{"formula": "amorphous SiO2 surface with OH at an areal density of 4.1 nm⁻²", "case": "F atom (in a molecule with no bond to the surface; bonded to Cl) of intact adsorbed ClF3, coverage 0.69 per nm²", "xc": "r2SCAN ΔSCF on r2SCAN+rVV10 geometries", "remark": "not checked against measurements; one small patch, and a learned potential made the glass; the surface is metastable, as it has a lower form", "initial-state part of the F 1s shift (relative to F bonded to Cl in gaseous ClF3, 1.61 Å from its heavy neighbour) [eV]": -0.14}
{"formula": "MoF5/Si2H6 thermal ALD of MoSi2 (MoF5 dosed first) on Si-terminated t-MoSi2(112) (t = tetragonal)", "case": "doses: 10 Pa for 2 s then 100 Pa for 10 s, with 5 s purges", "xc": "a mean-field microkinetic model on r2SCAN+rVV10//rev-vdW-DF2 (worse than guessing on published processes)", "remark": "this model missed its lab check; growth from the precursor alone may be false; saturation is unsure, as dense layers rebuild the surface; a dose's limit may be the assumed depth at some temperatures; near this end, the outcome rests on a by-product's vapour pressure, which is very unsure; near this end, growth that counts as self-limited may still rise with the dose", "onset temperature of the ALD window in a scan from 50 to 400 °C [°C]": 300}
{"formula": "gaseous As(O)H2", "case": "name: dihydridooxoarsenic", "xc": "ωB97M-V without VV10//ωB97X-D3(BJ)", "remark": "not checked against measurements", "orientationally averaged static electronic polarizability [Å^3]": 5.73}
{"formula": "zinc-blende SiGe", "sg": "F-43m", "case": "N on Si's site, an ordered alloy, net spin 0 μB at charge +1 and 1 μB at charge 0", "xc": "HISS", "remark": "such values missed their lab check", "vertical emission energy for radiative capture of an electron by the defect in charge state +1 [eV]": 0.52, "vertical electron photoionization energy of the defect in charge state 0 [eV]": 0.60, "photon energy of vertical emission on hole capture at charge 0, if radiative [eV]": 0.75, "vertical absorption energy for exciting a valence band electron to the defect at charge +1 [eV]": 0.84}
{"formula": "amorphous form of InGaZnO4", "case": "In atom (neighbours O at 2.13, 2.17, 2.18, 2.25, 2.32 and 2.50 Å; nearest metal Zn at 3.06 Å; 4.35 Å from the defect) at an O vacancy (charge +1; the missing O was bonded to 1 In, 1 Ga and 2 Zn; nearest metals Zn at 1.6 Å, Ga at 1.9 Å, Zn at 2.3 Å, In at 3.0 Å and Ga at 3.2 Å)", "xc": "HSE06 on r2SCAN geometries", "remark": "not checked against measurements; a learned potential made the glass; the structure isn't a minimum in HSE06; this method's Ga and In couplings were 30 to 70% too small in two measured radicals; the isotropic part lacks core polarization; this form is never the stable one in HSE06", "isotropic part of the ¹¹⁵In hyperfine tensor [MHz]": 47.2, "principal value of A(¹¹⁵In) with the smallest magnitude [MHz]": 46.6, "principal ¹¹⁵In hyperfine coupling constant of intermediate magnitude [MHz]": 46.8, "¹¹⁵In hyperfine coupling tensor principal component (largest in magnitude) [MHz]": 48.2}
{"formula": "clean α-MoO3(010)", "case": "ligand transfer O* + NbF5 → O-NbF4* + F*, which hands F to a top Mo atom (originally bonded to 6 O), 1.29 nm² cell", "xc": "rev-vdW-DF2//r2SCAN+rVV10", "remark": "not checked against measurements; the slab may be too thin", "E_ads of the reactant prior to reaction (more negative = stronger binding) [eV]": -0.49, "energy of the product relative to the separated reactants [eV]": 0.19, "reaction energy from the separated reactants to the product, at the best site found [eV]": 0.06}
{"formula": "gas-phase dissociative electron attachment e⁻ + HfCpCl2 → HfCl2⁻ + Cp", "xc": "PBE0-D3(BJ)//ωB97X-D3(BJ)", "remark": "not checked against measurements", "thermochemical onset at 0 K [eV]": 3.41}
{"formula": "vacuum-separated Hf0.5Zr0.5O2 (111) slab containing 5 cation planes and constructed from the non-centrosymmetric orthorhombic structure (space group Pca2_1)", "case": "polar axis c, Hf and Zr in alternate planes, at -3% biaxial strain, bare, faces named by its polarization as cut", "xc": "r2SCAN+rVV10", "remark": "not checked against measurements", "in-plane stress σ along the 6.93 Å cell vector (bulk reference at the same strain, + tensile, − compressive) [GPa]": -12.90, "yy component of the bulk stress tensor at equal strain (x along the 6.93 Å cell vector, z along the film normal, positive for tension) [GPa]": -14.96, "in-plane shear stress along the 6.93 Å cell axis (absolute value, bulk reference at the same strain) [GPa]": 1.14}